## Si-I, Y$_{\mathrm{i}}$, charge +1, spin 1, about C3v symmetry, nucleus: Si with 4 Si at 2.31 to 2.55 Å and 1 Y at 2.57 Å, 2.57 Å from the atom with the most spin, mean of 3 alike
HSE06 results
remark: the ground state is unsure; the isotropic part lacks core polarization
isotropic ²⁹Si hyperfine coupling a: -37.8 MHz
axial ²⁹Si hyperfine coupling b (A∥ = a + 2b): -1.75 MHz